Computed values

CuAsO3 [R-3] was studied in r2SCAN, where its density of states at the Fermi level equals 0.089 per eV per atom.
Within r2SCAN, TiPd2Pt [P4/mmm] is found to have a density of states at the Fermi level of 0.22 per eV per atom.
Within r2SCAN, MgCu5Ga2 [P4/mmm] is found to have a density of states at the Fermi level of 0.24 per eV per atom.
Within r2SCAN, tetragonal WPt9Cu2 [P4/mmm, tetragonal] is found to have a density of states at the Fermi level of 0.94 per eV per atom.
tetragonal ScTe4 [P4/mcc, tetragonal] was studied in r2SCAN+rVV10, where its density of states at the Fermi level equals 0.36 per eV per atom.
hexagonal CuMg2Se3 [P63/mcm, hexagonal] was studied in r2SCAN, where its density of states at the Fermi level equals 0.39 per eV per atom.
monoclinic Ba3CuGa2 [C2/c, monoclinic] was studied in r2SCAN, where its density of states at the Fermi level equals 0.70 per eV per atom.
Within r2SCAN, tetragonal LaSc8 [I4/mmm, tetragonal] is found to have a density of states at the Fermi level of 1.16 per eV per atom.